compound; symmetry; case; theory; remark; result
BiPb₂PS₆; C2/m; fixed Pb₂BiSbS₆ cell; PBE; doubtful; density of states within about 0.2 eV of the Fermi level 0.362 states/eV per atom
barium copper phosphide (BaCuP); P6₃/mmc; -; LDA; -; density of states within about 0.2 eV of the Fermi level 0.168 states/eV per atom
InC; P63mc; -; r2SCAN; -; "density of states within about 0.2 eV of the Fermi level 0.643 states/eV per atom; mean Fermi velocity 5.032 10⁵ m/s"
titanium silicide (TiSi); Cmmm; -; r2SCAN; -; density of states within about 0.2 eV of the Fermi level 0.544 states/eV per atom
Zr₂SiGe; Pmn2₁; biaxially strained by -1% in the (001) plane; LDA; -; "density of states within about 0.2 eV of the Fermi level 0.246 states/eV per atom; energy relative to the unstrained cell 3.542 meV/atom; mean in-plane stress, positive in tension -3.311 GPa"
SbGaSe₂Te; Cm; biaxially strained by +2% in the (100) plane; PBE+D3(BJ); doubtful; density of states within about 0.2 eV of the Fermi level 0.158 states/eV per atom
TaMoSe4; P-6m2; -; LDA+SOC; -; density of states within about 0.2 eV of the Fermi level 0.402 states/eV per atom
TaNbN2; P-6m2; +5.4% shear strain between [1-100] and [0001]; PBEsol; -; "density of states within about 0.2 eV of the Fermi level 0.201 states/eV per atom; mean Fermi velocity 4.537 10⁵ m/s; energy relative to the unstrained cell 20.87 meV/atom; shear stress 11.78 GPa"